First-principles data

Calculations on a sheet of Hf2ZrS6 with HSE06@PBE yield a calculated bandgap energy of 2.08 eV.
Calculations on Hf₂CS₂ [I4/mmm] with PBE (remark: doubtful: it includes the strain energy of another functional's geometry) yield a formation energy from the elements of -0.91 eV/atom.